## Na₃Np₂PuS₆ (C2/m)
r²SCAN results
enthalpy of formation: -1.94 eV/atom

## CsTmP₄O₁₂·6H₂O (C2/c)
r²SCAN results
enthalpy of formation: -1.86 eV/atom